Simulation summary

Calculations on YPS (Pnma) with r2SCAN yield a root-mean-square displacement of Y along one axis at 298 K of 0.074 Å, a root-mean-square displacement of P along one axis at 298 K of 0.083 Å and a root-mean-square displacement of S along one axis at 298 K of 0.075 Å. Calculations on KSmPdO3 (potassium samarium palladium oxide) (C2/m, monoclinic) with r2SCAN yield a root-mean-square displacement of K along one axis at 298 K of 0.111 Å, a root-mean-square displacement of Sm along one axis at 298 K of 0.077 Å, a root-mean-square displacement of Pd along one axis at 298 K of 0.068 Å and a root-mean-square displacement of O along one axis at 298 K of 0.092 Å. Calculations on Ag2CdSnTe3S (Cm, monoclinic) with r2SCAN+rVV10 yield a root-mean-square displacement of Ag along one axis at 298 K of 0.206 Å, a root-mean-square displacement of Cd along one axis at 298 K of 0.162 Å, a root-mean-square displacement of Sn along one axis at 298 K of 0.126 Å, a root-mean-square displacement of Te along one axis at 298 K of 0.149 Å and a root-mean-square displacement of S along one axis at 298 K of 0.141 Å. With r2SCAN+rVV10, we obtain for CaLaPS (R3m, rhombohedral) a root-mean-square displacement of Ca along one axis at 298 K of 0.092 Å, a root-mean-square displacement of La along one axis at 298 K of 0.079 Å, a root-mean-square displacement of P along one axis at 298 K of 0.084 Å and a root-mean-square displacement of S along one axis at 298 K of 0.090 Å. Calculations on La3ZrSb5 (lanthanum zirconium antimonide) (P63/mcm, hexagonal) with r2SCAN+rVV10 yield a root-mean-square displacement of La along one axis at 298 K of 0.090 Å, a root-mean-square displacement of Zr along one axis at 298 K of 0.079 Å and a root-mean-square displacement of Sb along one axis at 298 K of 0.088 Å. With r2SCAN, we obtain for Sr6Ge5N2 (Pmmn, orthorhombic) a root-mean-square displacement of Sr along one axis at 298 K of 0.094 Å, a root-mean-square displacement of Ge along one axis at 298 K of 0.097 Å and a root-mean-square displacement of N along one axis at 298 K of 0.102 Å. Calculations on Ni3Mo2O8(TeO3) (C2/m, monoclinic) with r2SCAN+U yield a root-mean-square displacement of Ni along one axis at 298 K of 0.072 Å, a root-mean-square displacement of Mo along one axis at 298 K of 0.064 Å, a root-mean-square displacement of Te along one axis at 298 K of 0.071 Å and a root-mean-square displacement of O along one axis at 298 K of 0.088 Å. Calculations on MnNiAs (manganese nickel arsenide) (P-62m, hexagonal) with r2SCAN yield a root-mean-square displacement of Mn along one axis at 298 K of 0.090 Å, a root-mean-square displacement of Ni along one axis at 298 K of 0.092 Å and a root-mean-square displacement of As along one axis at 298 K of 0.079 Å. Calculations on InAl2N3 (indium aluminum nitride) (Cc, monoclinic) with r2SCAN yield a root-mean-square displacement of In along one axis at 298 K of 0.063 Å, a root-mean-square displacement of Al along one axis at 298 K of 0.059 Å and a root-mean-square displacement of N along one axis at 298 K of 0.064 Å. With r2SCAN, we obtain for ZnSnAsP (I212121, orthorhombic) a root-mean-square displacement of Zn along one axis at 298 K of 0.106 Å, a root-mean-square displacement of Sn along one axis at 298 K of 0.092 Å, a root-mean-square displacement of As along one axis at 298 K of 0.092 Å and a root-mean-square displacement of P along one axis at 298 K of 0.092 Å. Calculations on Nb2Se9 (niobium selenide) (P-1, triclinic) with r2SCAN+rVV10 yield a root-mean-square displacement of Nb along one axis at 298 K of 0.107 Å and a root-mean-square displacement of Se along one axis at 298 K of 0.134 Å. With r2SCAN+rVV10, we obtain for Sr7Bi3O2 (strontium bismuth oxide) (I4/mmm, tetragonal) a root-mean-square displacement of Sr along one axis at 298 K of 0.112 Å, a root-mean-square displacement of Bi along one axis at 298 K of 0.104 Å and a root-mean-square displacement of O along one axis at 298 K of 0.109 Å. With r2SCAN+U, we obtain for ZnCoPdO4 (zinc cobalt palladium oxide) (Imma, orthorhombic) a root-mean-square displacement of Zn along one axis at 298 K of 0.078 Å, a root-mean-square displacement of Co along one axis at 298 K of 0.072 Å, a root-mean-square displacement of Pd along one axis at 298 K of 0.056 Å and a root-mean-square displacement of O along one axis at 298 K of 0.074 Å. Calculations on Sr3InCrO6 (strontium indium chromium oxide) (R-3c, rhombohedral) with r2SCAN+U yield a root-mean-square displacement of Sr along one axis at 298 K of 0.073 Å, a root-mean-square displacement of In along one axis at 298 K of 0.065 Å, a root-mean-square displacement of Cr along one axis at 298 K of 0.059 Å and a root-mean-square displacement of O along one axis at 298 K of 0.080 Å. With r2SCAN, we obtain for La2ScGaO6 (lanthanum scandium gallium oxide) (P21/c, monoclinic) a root-mean-square displacement of La along one axis at 298 K of 0.072 Å, a root-mean-square displacement of Sc along one axis at 298 K of 0.061 Å, a root-mean-square displacement of Ga along one axis at 298 K of 0.060 Å and a root-mean-square displacement of O along one axis at 298 K of 0.082 Å. Calculations on CsZn4(BO3)3 (P2/c, monoclinic) with r2SCAN yield a root-mean-square displacement of Cs along one axis at 298 K of 0.128 Å, a root-mean-square displacement of Zn along one axis at 298 K of 0.097 Å, a root-mean-square displacement of B along one axis at 298 K of 0.092 Å and a root-mean-square displacement of O along one axis at 298 K of 0.112 Å. With r2SCAN+rVV10, we obtain for SmSI-type HfNCl a root-mean-square displacement of Hf along one axis at 298 K of 0.065 Å, a root-mean-square displacement of N along one axis at 298 K of 0.072 Å and a root-mean-square displacement of Cl along one axis at 298 K of 0.091 Å. Calculations on Zr3SnO8 (P-43m) with r2SCAN yield a root-mean-square displacement of Zr along one axis at 298 K of 0.061 Å, a root-mean-square displacement of Sn along one axis at 298 K of 0.067 Å and a root-mean-square displacement of O along one axis at 298 K of 0.080 Å. With r2SCAN, we obtain for Hf3Zn3N (hafnium zinc nitride) (Fd-3m, cubic) a root-mean-square displacement of Hf along one axis at 298 K of 0.063 Å, a root-mean-square displacement of Zn along one axis at 298 K of 0.077 Å and a root-mean-square displacement of N along one axis at 298 K of 0.067 Å. With r2SCAN, we obtain for LaAsO3 (P21/m, monoclinic) a root-mean-square displacement of La along one axis at 298 K of 0.080 Å, a root-mean-square displacement of As along one axis at 298 K of 0.074 Å and a root-mean-square displacement of O along one axis at 298 K of 0.103 Å. Calculations on LaCuOS (P4/nmm) with r2SCAN yield a root-mean-square displacement of La along one axis at 298 K of 0.074 Å, a root-mean-square displacement of Cu along one axis at 298 K of 0.143 Å, a root-mean-square displacement of O along one axis at 298 K of 0.082 Å and a root-mean-square displacement of S along one axis at 298 K of 0.096 Å. Calculations on Zr2O(PO4)2 (Cmce) with r2SCAN yield a root-mean-square displacement of Zr along one axis at 298 K of 0.059 Å, a root-mean-square displacement of P along one axis at 298 K of 0.060 Å and a root-mean-square displacement of O along one axis at 298 K of 0.095 Å. With r2SCAN+rVV10, we obtain for Sc4GeTe4 (C2/m) a root-mean-square displacement of Sc along one axis at 298 K of 0.091 Å, a root-mean-square displacement of Ge along one axis at 298 K of 0.080 Å and a root-mean-square displacement of Te along one axis at 298 K of 0.089 Å. Calculations on CsIO3 (R3m) with r2SCAN yield a root-mean-square displacement of Cs along one axis at 298 K of 0.138 Å, a root-mean-square displacement of I along one axis at 298 K of 0.109 Å and a root-mean-square displacement of O along one axis at 298 K of 0.154 Å.